Computed values

[r2SCAN] Ba2SrSeO6 [Fm-3m]: net magnetization = 0.00 Bohr magnetons per atom
[r2SCAN+rVV10] Mg₂(CH₂O₂N)(BO₃) [#40], (120) surface plane (remark: may be polar): surface formation energy = 0.85 J m⁻²
[r2SCAN+rVV10] GaGe₂As(112) [#122]: surface formation energy = 0.85 J m⁻²
[r2SCAN] W-Ir compound WIr [#62], (010) surface plane: surface formation energy = 2.73 J m⁻²